* amorphous InGaZnO₄, O atom (bonded to 2 In and 2 Ga; 2.70 Å from the defect) at an O vacancy holding one H (charge +1; as H on metal; the missing O was bonded to 3 In and 1 Zn; nearest metals In at 2.1 Å, In at 2.3 Å, In at 2.4 Å, Zn at 2.4 Å and Zn at 3.0 Å): r2SCAN (remark: such values missed their lab check; a learned potential made the glass) ¹⁷O QCC (C_Q) 1.96 MHz, electric field gradient asymmetry parameter 0.62